First-principles data

According to hybrid DFT (HSE06), Mn₂SrBa₂O₈ (space group R3̄m, no. 166) (-0.75% biaxial strain in the (0001) plane) has a V/N of 15 A^3/atom.